* Pb3TiO5 [P21], holes: r2SCAN with spin–orbit coupling thermoelectric power at 900 K and a carrier density of 1e+18 cm⁻³ 708 μV/K, thermoelectric power at 900 K and a carrier density of 1e+19 cm⁻³ 510 μV/K, thermoelectric power at 900 K and a carrier density of 1e+20 cm⁻³ 315 μV/K, thermoelectric power at 900 K and a carrier density of 1e+21 cm⁻³ 137 μV/K
* NpOCl4 [No. 87]: r2SCAN+rVV10 average self-force constant of Np 487 N/m, average self-force constant of O 124 N/m, average self-force constant of Cl 80 N/m
* Ag2ScInS4 (silver scandium indium sulfide) [No. 82]: DFT-r2SCAN (remark: signs depend on the cell's orientation) electronic part of the linear electro-optic coefficient r63 -3.06 pm/V, electronic part of the linear electro-optic coefficient r41 -3.08 pm/V, electronic part of the linear electro-optic coefficient r13 0.06 pm/V, electronic part of the linear electro-optic coefficient r51 0.06 pm/V
* In2Ga4O9 (indium gallium oxide) [No. 165], calculated at 300 K: DFT-r2SCAN a-axis lattice thermal conductivity 6.3 W m⁻¹ K⁻¹, b-direction phonon thermal conductivity kph 6.3 W m⁻¹ K⁻¹, phonon thermal conductivity parallel to c 8.8 W m⁻¹ K⁻¹